Crystal & Space group & Theory & Remark & Result & experiment \\
\hline
KMo3O9 & C2/m & r2SCAN+rVV10 & - & lowest optical vibration at Γ -62 cm⁻¹; highest vibration at Γ, without the longitudinal shift 1017 cm⁻¹ & - \\
Li2NaAs & I-4m2 & r²SCAN & without LO-TO splitting & highest zone-center phonon 402 cm⁻¹ & - \\
zinc-blende GaP & F-43m & r²SCAN & - & electron effective mass 0.34 electron masses & electron mass = 0.25 m_e (n-type, cyclotron mass, B along [100], pulsed-field cyclotron resonance) \\
TiP-type ZrP & - & r²SCAN & - & phonon-limited resistivity at 300 K 29.7 μΩ cm & - \\
SnSr3Te4 & Fmm2 & an independent-particle absorption spectrum (r2SCAN+rVV10, shifted to HSE06's gap) & - & birefringence at 589 nm 0.740; refractive index at 589 nm 3.45; calculated height of the onset of absorption above the band gap 0.04 eV & - \\
Ra2LiNaF6 & Fm-3m & r2SCAN+rVV10 & - & lowest optical vibration at Γ 66 cm⁻¹; highest vibration at Γ, with the longitudinal shift 482 cm⁻¹; mean frequency of the polar vibrations 122 cm⁻¹ & - \\
HfCaLi2F8 & I-4 & r²SCAN & - & density 4.69 g/cm³; energy above competing phases -14 meV/atom; cohesive energy 5.41 eV/atom & - \\
Sn3LiNa2 & I41/amd & r²SCAN & - & phonon-limited resistivity at 300 K along the best direction 38.36 μΩ cm & - \\
PtYSi & Pnma & r2SCAN+rVV10 & - & formation energy -1.28 eV per atom & - \\
SrBa2F6 & Immm & HSE06 & - & volume 18.7 Å³ per atom & - \\
tetragonal HgAg2I4 & - & r2SCAN with spin-orbit coupling & - & split-off energy of the valence edge in r2SCAN 0.692 eV; spin splitting at the valence edge in r2SCAN 1 meV; Rashba coefficient of the valence edge in r2SCAN 0.08 eV Å; spin splitting at the conduction edge in r2SCAN 1 meV; Rashba coefficient of the conduction edge in r2SCAN 0.12 eV Å & - \\
Hf2ScLiN4 & I-4m2 & GGA-PBEsol & - & density 8.78 g/cm³; states at Fermi level 0.10 per eV per atom & - \\